[LDA] tetragonal Au₂MoZr₃ in P4/mmm, fixed Zr₃MoRh₂ cell: theoretical electronic band gap = 0.00 eV
[GGA-PBEsol] tetragonal Li₄Rb₂KCsTe₄ in I4mm, +1.5% biaxial strain parallel to (001): atomic volume = 32.0 Å^3/atom
[r²SCAN] orthorhombic CaBa₂F₆ in Immm: conduction-band effective mass = 0.53 m0
[r²SCAN] tetragonal Cu₂BaO₂ in I4₁/amd (remark: without LO-TO splitting): top zone-centre optical mode = 612 cm⁻¹